Calculated properties

| Crystal | Space group | Theory | Clamped-ion permittivity ε_∞ computed with the r2SCAN functional |
|---|---|---|---|
| Ca₂PN₃ | #64 | r2SCAN | 4.77 |
| wolframite-type MgWO4 | P2/c | r2SCAN | 4.10 |